Calculated properties

We ran DFT (PBEsol) on AuCuIn2Bi4 in P3m1 (-1% biaxial strain in the (0001) plane) and found that its DOS within ~0.2 eV of EF is 0.470 states/eV per atom, its E_strained − E_unstrained is 1.057 meV atom⁻¹ and its ⟨σ∥⟩ (tension positive) is -0.620 GPa.
When Ba3Au2Zn2P4 in P-3m1, trigonal (8 GPa) is calculated with r2SCAN meta-GGA, the DOS within ~0.4 eV of EF is 0.151 states/eV per atom.
When C16H12N8Te2 in P-1, triclinic is calculated with SCAN+rVV10, the calculated band gap Eg is 2.04 eV.
When Ba2CdSeO6 in Fm-3m, cubic is calculated with GW (G0W0@r2SCAN), the calculated band gap Eg is 1.64 eV.
When Na2SiSe3 in Cmc21, orthorhombic is calculated with DFT (PBEsol), the lowest zone-center optical phonon frequency (negative if imaginary) is 41.66 cm^-1, the average electronic part of the relative permittivity is 4.541 and the directionally averaged long-wavelength refractive index is 2.131.
We ran DFT-LDA on Ca2ZnSeO6 in R-3 (remark: doubtful: it includes the strain energy of another functional's geometry) and found that its enthalpy of formation is -2.16 eV atom⁻¹.
When LaAgSeSO8 in P3m1, trigonal is calculated with HSEsol, the calculated Eg^dir is 4.883 eV.
We ran mBEEF on Fe3Au8 in C2/m (spins alternating (010) planes) and found that its magnetic moment is 0.00 μ_B/atom.